First-principles data

* Ge dangling bond (backed by three O) with added H near the interface of nitrided GeO2 on Ge(001), a-GeO₂ side of interface 1, d = 5.1 Å: HSE (remark: one site in one model; a lower structure may be missing; not checked against measurements) binding energy (positive if bound) relative to interstitial H 5.1 Å into the amorphous GeO2 (Fermi level at the CBM of Ge) 1.02 eV